First-principles data

[r²SCAN] IrZn8Ga2 in C2/m: electric field gradient Vzz at Ir = 11.5 ×10²¹ V/m², quadrupole asymmetry parameter for iridium = 0.39, absolute value of the nuclear quadrupole coupling constant of iridium = 227 MHz, highest NQR transition frequency for Ir = 116 MHz
[r²SCAN] Sr4MgIn in P4/mmm: electric field gradient Vzz at Mg = 0.10 ×10²¹ V/m², absolute value of the nuclear quadrupole coupling constant of magnesium = 0.460 MHz, highest NQR transition frequency for Mg = 0.138 MHz, electric field gradient Vzz at In = -6.36 ×10²¹ V/m², absolute value of the nuclear quadrupole coupling constant of indium = 119 MHz, highest NQR transition frequency for In = 19.8 MHz
[r2SCAN+U+rVV10] Rb3HgMn2Cl9 in P-3m1: electric field gradient Vzz at Hg = -0.77 ×10²¹ V/m², quadrupole asymmetry parameter for mercury = 0.00, absolute value of the nuclear quadrupole coupling constant of mercury = 7.20 MHz, highest NQR transition frequency for Hg = 3.60 MHz
[r²SCAN] Ca13Zn2 in P-1: electric field gradient Vzz at Zn = -1.92 ×10²¹ V/m², quadrupole asymmetry parameter for zinc = 0.36, absolute value of the nuclear quadrupole coupling constant of zinc = 5.66 MHz, highest NQR transition frequency for Zn = 1.66 MHz
[r2SCAN+rVV10] KHgPuSe3 in Cmcm: electric field gradient Vzz at Hg = -19.1 ×10²¹ V/m², quadrupole asymmetry parameter for mercury = 0.40
[r²SCAN] BaAuO2 in P6_3/mmc: electric field gradient Vzz at Au = -55.1 ×10²¹ V/m², quadrupole asymmetry parameter for gold = 0.00
[r²SCAN] La2IrAu in R-3m: electric field gradient Vzz at La = 0.04 ×10²¹ V/m², electric field gradient Vzz at Ir = -3.99 ×10²¹ V/m², quadrupole asymmetry parameter for iridium = 0.00
[r2SCAN+U] LaNiIrO6 in P312: electric field gradient Vzz at Ir = -8.57 ×10²¹ V/m², quadrupole asymmetry parameter for iridium = 0.74, absolute value of the nuclear quadrupole coupling constant of iridium = 169 MHz, highest NQR transition frequency for Ir = 91.9 MHz
[r²SCAN] CaIrF6·2H2O in P2_1/c: electric field gradient Vzz at Ir = -43.1 ×10²¹ V/m², quadrupole asymmetry parameter for iridium = 0.01
[r²SCAN] LaPdAuSn in P-6m2: electric field gradient Vzz at Au = -7.85 ×10²¹ V/m², quadrupole asymmetry parameter for gold = 0.00
[r²SCAN] YGaIrO6 in P-31c: electric field gradient Vzz at Ir = 3.41 ×10²¹ V/m², quadrupole asymmetry parameter for iridium = 0.36, absolute value of the nuclear quadrupole coupling constant of iridium = 67.4 MHz, highest NQR transition frequency for Ir = 34.4 MHz
[r²SCAN] Li2PbHgF8 in C2/m: electric field gradient Vzz at Hg = -33.5 ×10²¹ V/m², quadrupole asymmetry parameter for mercury = 0.71, absolute value of the nuclear quadrupole coupling constant of mercury = 314 MHz, highest NQR transition frequency for Hg = 170 MHz
[r2SCAN+rVV10] wurtzite HgSe in P63mc: electric field gradient Vzz at Hg = 0.60 ×10²¹ V/m², quadrupole asymmetry parameter for mercury = 0.00, absolute value of the nuclear quadrupole coupling constant of mercury = 5.59 MHz, highest NQR transition frequency for Hg = 2.79 MHz
[r²SCAN] TiNiIr2 in P4/mmm: electric field gradient Vzz at Ir = 13.7 ×10²¹ V/m², quadrupole asymmetry parameter for iridium = 0.19, absolute value of the nuclear quadrupole coupling constant of iridium = 270 MHz, highest NQR transition frequency for Ir = 136 MHz
[r²SCAN] MgZrPd2Bi2 in I-42d: electric field gradient Vzz at Zr = -0.37 ×10²¹ V/m², quadrupole asymmetry parameter for zirconium = 0.00
[r²SCAN] CaAu2Ge in Cmcm: electric field gradient Vzz at Au = -14.9 ×10²¹ V/m², quadrupole asymmetry parameter for gold = 0.31